Simulation summary

With RPBE on rescaled r2SCAN geometries, we obtain for O interstitial migration in Au [Fm3̄m, cubic] (remark: the same calculation in r2SCAN missed its lab check on diffusivities) a migration barrier for diffusion in three dimensions (without zero-point energy) of 0.52 eV and a migration barrier for diffusion in three dimensions (with zero-point energy from r2SCAN) of 0.49 eV.
With RPBE on rescaled r2SCAN geometries, we obtain for S migration by the interstitial mechanism in Ir [Fm-3m] (remark: not checked against measurements; the small cell strains the interstitial, raising its energy; the small cell strains the saddle, raising its energy) a migration barrier for diffusion in three dimensions (without zero-point energy) of 1.83 eV and a migration barrier for diffusion in three dimensions (with zero-point energy from r2SCAN) of 1.82 eV.
With RPBE on rescaled r2SCAN geometries, we obtain for F interstitial migration in IrO₂ [P4₂/mnm, tetragonal] (remark: not checked against measurements) a migration barrier for diffusion in three dimensions (without zero-point energy) of 1.80 eV and a migration barrier for diffusion in three dimensions (with zero-point energy from r2SCAN) of 1.79 eV.
With r2SCAN+rVV10 on rescaled r2SCAN geometries, we obtain for N interstitial migration in TiAl₃ [I4/mmm, tetragonal] (remark: not checked against measurements) a migration barrier for diffusion in three dimensions (without zero-point energy) of 1.79 eV and a migration barrier for diffusion in three dimensions (with zero-point energy from r2SCAN) of 1.77 eV.